DFT results

molybdic anhydride-II, (001) plane strained biaxially by -1.5%, remaining dimensions unchanged / HSE06 / onset of strong absorption (10 per μm) 4.201 eV / reflectance at 589 nm 17.90 % / refractive index at 589 nm 2.467 / extinction coefficient at 589 nm 0.000 / refractive index at 193 nm 1.921 / extinction coefficient at 193 nm 1.761 [lab value: unstrained MoO3 (Pnma): refractive index = 2.3]
mercuric cyanamide (P21/c), -1.5% (001) biaxial strain / optPBE-vdW / onset of strong absorption (10 per μm) 2.900 eV / reflectance at 589 nm 19.43 % / refractive index at 589 nm 2.576 / extinction coefficient at 589 nm 0.016 / refractive index at 193 nm 2.034 / extinction coefficient at 193 nm 1.227
Al2SiO5 (Pnnm), at 8 GPa / PBEsol / onset of strong absorption (10 per μm) 7.170 eV / reflectance at 589 nm 6.830 % / refractive index at 589 nm 1.708 / extinction coefficient at 589 nm 0.000 / refractive index at 193 nm 1.953 / extinction coefficient at 193 nm 0.070 [lab value: Al2SiO5 (andalusite, Pnnm) at ambient pressure: refractive index = 1.63 (at 589 nm, birefringent)]
tricalcium tungstate (P21/c) / PBEsol / onset of strong absorption (10 per μm) 3.624 eV / reflectance at 589 nm 16.44 % / refractive index at 589 nm 2.364 / extinction coefficient at 589 nm 0.000 / refractive index at 193 nm 1.937 / extinction coefficient at 193 nm 0.333
GaAlSTeSe (P1) / PBEsol / onset of strong absorption (10 per μm) 2.397 eV / reflectance at 589 nm 30.51 % / refractive index at 589 nm 3.464 / extinction coefficient at 589 nm 0.106 / refractive index at 193 nm 1.643 / extinction coefficient at 193 nm 2.300
HfO3 (Cmcm), -0.5% (010) biaxial strain / r²SCAN+D3(BJ) / onset of strong absorption (10 per μm) 6.339 eV / reflectance at 589 nm 11.38 % / refractive index at 589 nm 2.018 / extinction coefficient at 589 nm 0.000 / refractive index at 193 nm 2.638 / extinction coefficient at 193 nm 0.187
chalcopyrite cadmium silicon diarsenide / SCAN / onset of strong absorption (10 per μm) 2.095 eV / reflectance at 589 nm 41.22 % / refractive index at 589 nm 4.530 / extinction coefficient at 589 nm 0.492 / refractive index at 193 nm 1.409 / extinction coefficient at 193 nm 2.424
NaP3 (C2/m) / PBEsol / onset of strong absorption (10 per μm) 0.650 eV / reflectance at 589 nm 61.02 % / refractive index at 589 nm 1.774 / extinction coefficient at 589 nm 3.242 / refractive index at 193 nm 1.619 / extinction coefficient at 193 nm 1.083